Calculated properties

rev-vdW-DF2 run on Si(CH3)3(OC(CH3)(CHC(CH3)(O))) adsorbed on Ir(111) finished: nearest surface Ir distance from adsorbate O = 2.12 Å, nearest surface Ir distance from adsorbate C = 2.12 Å, longest C–C bond in the adsorbed species = 1.54 Å, maximum C-O bond length within the adsorbate = 1.47 Å, O-Si bond length of the adsorbed species = 1.73 Å, maximum Si-C bond length within the adsorbate = 1.88 Å